First-principles data

(100)-oriented praseodymium tetraboride surface (P4/mbm), 7.1 Å thick film by PBEsol -> WF 3.2 eV
(10-10)-oriented Ti3Zr3SiAs2 surface (P-62m), 6.0 Å thick film by HSE06 -> WF 3.5 eV
(11-20)-oriented AuMn4C2As surface (P-6m2), 4.4 Å thick film by r2SCAN+rVV10 -> WF 4.7 eV
(100)-oriented Ni2CoW surface (I4/mmm), 5.2 Å thick film by r2SCAN (remark: doubtful: the cells may be in different spin or electronic states, so their differences needn't come from the stated change) -> WF 4.7 eV
(100)-oriented Cu2SrAs2 surface (P4/nmm), 4.2 Å thick film by r2SCAN -> WF 3.9 eV
(100)-oriented GaTi3 surface (Pmmn), 9.2 Å thick film by LDA -> WF 4.5 eV
La2PtAs2 (P63/mmc), (10-10) surface, 15.0 Å film by PBEsol -> WF 3.1 eV
La3Pd2CuAl3 (P-62m), (10-10) surface, 6.3 Å film by BLYP -> WF 1.6 eV
(100)-oriented ZnCu3Ni4 surface (I4/mmm), 5.9 Å thick film by PBEsol -> WF 5.1 eV
(100)-oriented CoRuLaB2 surface (I-4m2), 9.4 Å thick film by PBEsol -> WF 4.1 eV
GaMg4Ba5, thin film exposing the (110) face, parent-cubic {110} orientation, thickness of about 9 Å, with replacement of the outermost gallium by aluminum by HSEsol -> WF 2.6 eV
Al2Sr3Ge2, thin film exposing the (010) face, ≈7-Å-thick layer by PBEsol -> WF 3.3 eV